## polar orthorhombic Hf₀.₅Zr₀.₅O₂ (space group 29) with cation-site Al at 6.25% and compensating O vacancies on 1.56% of the O sublattice, (001) growth plane, 0% biaxial strain, disorder represented by a single quasi-random Hf₁₅Zr₁₅Al₂O₆₃ supercell
r2SCAN+rVV10 results
crystal volume per cation-sublattice site: 33.21 Å³
avg. polar displacement of anions vs. ideal fluorite lattice sites: 0.236 Å
(σxx + σyy)/2 with z along the plane normal, tensile positive: 0.0 GPa

## reaction TiF₄* + H* → TiF₃* + HF* on Si-terminated C54-TiSi₂(111)
RPBE//rev-vdW-DF2 results
remark: this method puts whole depositions too far uphill
reaction energy at infinite separation of the adsorbed species: 1.16 eV

## bond scission in CCHC* to give CHC* and a carbon adatom on Rh(111) with a pre-existing oxygen adlayer of 13.9 atoms per nm², lateral cell area: 1.01 nm²
harmonic transition-state theory on optB88-vdW//rev-vdW-DF2 results
remark: the same calculation in rev-vdW-DF2 missed its lab check on clean surfaces' barriers; an adsorbed atom has sunk below the surface; the saddle has no imaginary mode on a rigid slab; the surface itself rearranges; the layer rearranges into a higher form than its reference, and a lower one may exist; the barrier may be too low, as DFT didn't follow the whole path
common logarithm of the rate constant of the back reaction in s⁻¹ per site, at 300 °C and unit coverages: -3.9

## interstitial O in amorphous InGaZnO₄ (cooling rate of 3 × 10¹² K/s), charge -1, with O bonded to Zn at 2.01 Å, Ga at 2.01 Å, In at 2.28 Å
r2SCAN results
remark: a learned potential made the glass
net Bader charge of that oxygen atom: -0.88 e

## gaseous YH(OEt)2⁻, doublet, anion of: diethoxohydridoyttrium
ωB97X-D3(BJ) results
Hirshfeld partial charge on yttrium: 0.12 e
Hirshfeld (stockholder) charge of the terminal H directly attached to the central Y: -0.31 e
Hirshfeld charge on each ethoxo ligand: -0.40 e
Hirshfeld Nα − Nβ for the Y atom: 0.93
Hirshfeld spin population of the monatomic H ligand on the central Y: 0.02
Hirshfeld spin population on each ethoxo ligand: 0.02

## bare Ru(0001), reaction [C4H9N]H* + HfCp(NMe2)3 → [C4H9N]Hf(C5H5)(NMe2)2* + HNMe2 (HfCp(NMe2)3 = (cyclopentadienyl)tris(dimethylamido)hafnium) at a full inhibitor layer of butylamine (bound by BuNH2 → C4H10N* + ½ H2; 2.5 per nm²), 1.57 nm² cell
r2SCAN+rVV10 results
remark: not checked against measurements
final-state energy with products adsorbed, relative to reactants at infinite separation: -0.14 eV

## cubic tungsten in Im3̄m, (210) face, vicinal to (110), no surface reconstruction
r2SCAN+rVV10 on rescaled PBEsol geometries results
remark: not checked against measurements
specific surface energy: 4.40 J m-2
experiment: W (Im-3m): mean surface energy = 2.9 J/m²

## tetragonal Ta₄N₃ in I4/mmm, vacancy-mediated tungsten diffusion, ordered alloy, substitutional on Ta sites and paired with V_Ta, chemical-potential limits at the pure elements or where vacancies form spontaneously, no competing phases considered
PBEsol on r2SCAN geometries results
remark: the same calculation in r2SCAN missed its lab check; a lower path may be missing; diffusion in real samples may be far faster
activation energy of diffusion with equilibrium vacancies, Ta-rich: 4.99 eV
activation energy of diffusion with equilibrium vacancies, N-rich: 3.98 eV

## OH-terminated α-cristobalite SiO₂(101), 4.9 single SiOH/nm², reaction O-SiH(NMe2)2* + O3 → O-SiH(NMe2)(NMeCH2-OOOH)* (oxidant's insertion; following O-H* + SiH(NMe2)3 → O-SiH(NMe2)2* + HNMe2; the grafted Si is bonded to one O of the surface), lateral cell area of 1.63 nm²
HSE06-D3(BJ)//r2SCAN+rVV10 results
remark: not checked against measurements; an electron probably moves on adsorption; the surface has already gained unpaired spins
adsorption energy before reaction (negative if bound): -0.07 eV

## S at the Σ9 (114)[1-10] symmetric tilt grain boundary in bcc Mo, interstitial, 2.37 solute atoms per nm²
LAK + Landauer transport results
remark: the same calculation in r2SCAN missed its lab check on pure metals' clean boundaries; may not be converged
solute contribution to the specific grain boundary resistance: 0.14 fΩ m²
specific resistance: 1.10 fΩ m²
mean electron reflection probability: 56.5 %
area-normalized Landauer conductance: 0.5145 ×10¹⁵ S/m²

## GaN in P63mc, I2 stacking fault on (0001), under 3% compressive strain along the plane's normal, counting the work against that constant stress
HSE06 on r2SCAN geometries results
change in electron potential energy across the fault in the direction of the cation face: -0.291 eV

## gaseous Co(iPr-dad)2, iPr-dad: 1,4-diisopropyl-1,4-diazabutadiene
PBE0-D3(BJ) results
shortest bond length from the central Co to a ligand N atom: 1.976 Å
d_max(Co-N), central Co to ligand N: 1.982 Å
IAO partial charge of the central Co atom: 1.17 e
Bader charge on the central Co: 1.18 e

## entrance-channel complex of the gas-phase Si(OCH₃)₃(CH₂CH₂CH₃) + HOSiH₂OSiH₂OH → Si(OCH₃)₂(CH₂CH₂CH₃)(OSiH₂OSiH₂OH) + CH₃OH reaction, singlet; second reactant: a molecular model of a pair of neighbouring silanols; surface modeled: silica
ωB97X-D3(BJ) results
S − S(separated reactants) at 298 K and 1 bar: -190.5 J/(mol K)
overall charge on the first reactant's atoms by Hirshfeld (stockholder) partitioning: 0.20 e

## gaseous SiH3(OAc)
PBE0-D3(BJ) results
central-atom-to-ligand Si-H distance: 1.480 Å
d_min(Si-O), central atom to ligand: 1.694 Å
longest center-to-ligand Si-O distance: 2.761 Å
IAO partial charge of the central Si atom: 0.88 e
Bader charge of the central Si atom: 2.85 e

## an isolated pair of neutral As and Te atoms, lowest electronic state found, spin-unrestricted
scalar-relativistic r2SCAN results
spin-squared expectation value ⟨S²⟩ at 0.8 Å: 0.78
spin-squared expectation value ⟨S²⟩ at 0.9 Å: 0.77
spin-squared expectation value ⟨S²⟩ at 1 Å: 0.76
spin-squared expectation value ⟨S²⟩ at 1.1 Å: 0.76
spin-squared expectation value ⟨S²⟩ at 1.2 Å: 0.76
spin-squared expectation value ⟨S²⟩ at 1.3 Å: 0.76

## gas-phase protolysis CoCp2 + HI → CoCpI + CpH
ωB97X-D3(BJ) results
transition-state entropy at 298 K and 1 bar (relative to the separated reactants, doublet path, step 1 of 2): -145.3 J/(mol K)
zero-point contribution to the transition-state enthalpy (relative to the separated reactants, doublet path, step 1 of 2): 5.2 kJ/mol

## Cl at the coincidence interface of Ir(111) with Ta-terminated WC-type TaN(0001), one solute atom per 1.02 nm², matched at 16:13 surface cells, rotated by 13.9°, TaN strained by 2.7% and 2.7%
r2SCAN results
remark: not checked against measurements; an idealized interface, with no sites tried inside the TaN; the host has moments that may be an artifact; the conductor would break within itself first
fracture-surface segregation energy of a solute in Ir, from a bulk substitutional site to the Ir fracture surface, negative if bound: -6.28 eV

## amorphous Ga2O3, Ga atom (bonded to 4 O; 2.60 Å from the defect) at interstitial H (charge -1; as H on metal; nearest metals Ga at 1.6 Å, Ga at 2.2 Å, Ga at 2.5 Å, Ga at 2.6 Å and Ga at 3.2 Å)
r2SCAN results
remark: such values missed their lab check; a learned potential made the glass; usually not the lowest form at this charge; includes a lasting rearrangement of the glass
⁷¹Ga quadrupole coupling C_Q (eQV_zz/h): -15.1 MHz
EFG tensor asymmetry: 0.69

## removal of one neutral fluorine atom from RhFCl⁺ in vacuum to leave RhCl⁺
ωB97M-V//ωB97X-D3(BJ) results
remark: not checked against measurements; a ground state's spin is unsure
ΔE of dissociation at 0 K: 2.35 eV

## Si(CH3)(N(C(CH3)(NCH(CH3)2))(CH(CH3)2)) adsorbed on Co(0001)
optB88-vdW//rev-vdW-DF2 results
remark: the same calculation in rev-vdW-DF2 missed its lab check
formation energy referenced to gas-phase CH₄, SiH₄, NH₃ and H₂: 4.52 eV

## gas-phase electron–FeOF₂ collision process yielding the FeF₂⁺ fragment ion, a neutral O atom and 2 free electrons
B2GP-PLYP-D3(BJ)//ωB97X-D3(BJ) results
remark: not checked against measurements; the double hybrid and the other functionals disagree; spin-contaminated; an electronic state is unsure
thermochemical threshold at 0 K: 11.84 eV

## wurtzite beryllium oxide, V_O-V_Be, ground-state structure at each charge state q
HSE06 results
remark: not checked against measurements
algebraically smallest eigenvalue of Pij, the elastic dipole tensor, in the 0 charge state (positive if the crystal expands): 4.6 eV
intermediate eigenvalue of the elastic dipole tensor in charge state 0 (positive for lattice expansion): 8.1 eV
largest principal value of the elastic dipole tensor in charge state 0 (positive for lattice expansion): 9.4 eV

## surface reaction Al(C₂H₅)F_ads → AlF_ads + C₂H₅_ads on RuAl(100), Al termination
harmonic transition-state theory on optB88-vdW//rev-vdW-DF2 results
remark: the same calculation in rev-vdW-DF2 missed its lab check on barriers
log10 kf(200 °C) in s⁻¹: 8.2
log10 kf(300 °C) in s⁻¹: 9.0
log10 kf(400 °C) in s⁻¹: 9.6
common logarithm of the rate constant of the back reaction in s⁻¹ per site, at 300 °C and unit coverages: 11.1

## gas-phase dissociative ionization e⁻ + GeH3(NHtBu) → GeH3 + NHtBu⁺ (rearranged) + 2 e⁻
PBE0-D3(BJ)//ωB97X-D3(BJ) results
remark: not checked against measurements
thermochemical threshold at 0 K: 8.11 eV